DFT results

AlB3N2As2 (P3m1, no. 156) (in the AlB3N2P2 lattice) was studied in PBEsol, where its mean distance to the nearest neighbour equals 1.786 Å and its mean distance from the As site to its 4 nearest neighbours equals 1.943 Å.

Cu2InAlO4 (C2/m, no. 12) ([001]–[010] shear strain: +3%) was studied in PBEsol, where its mean distance to the nearest neighbour equals 1.884 Å, its shortest distance from Cu to its first shell of neighbours equals 1.837 Å and its longest distance from Cu to its first shell of neighbours equals 1.843 Å.